Simulation summary

Task: estimate the DFT-HSE06 result for TaGe2 (P6222) (at 5 GPa).
Answer: mean density of states in a window of roughly ±0.2 eV centred on E$_{F}$ 0.305 states/eV per atom

Q: What does PBEsol+U give for trigonal Cu$_{2}$CrO$_{2}$ (P$\bar{3}$m1) (remark: not the ground state)?
A: The mean density of states in a window of roughly ±0.2 eV centred on E$_{F}$ is 0.260 states/eV per atom, the near-E$_{F}$ spin polarization is 68.91 % and the maximum site-projected spin moment is 2.832 μB.

Q: What does DFT-HSE06 give for Pb3HgS4 (P4/mmm)?
A: The mean density of states in a window of roughly ±0.2 eV centred on E$_{F}$ is 0.021 states/eV per atom, the G$_{Hill}$ is 28.07 GPa, the VRH Young's modulus is 71.89 GPa, the C$_{11}$ is 86.55 GPa, the C$_{12}$ is 45.86 GPa and the C$_{13}$ is 24.86 GPa.

Task: estimate the DFT-HSE06 result for trigonal TaSn$_{2}$S$_{2}$Se$_{4}$ (P3m1).
Answer: mean density of states in a window of roughly ±0.2 eV centred on E$_{F}$ 0.244 states/eV per atom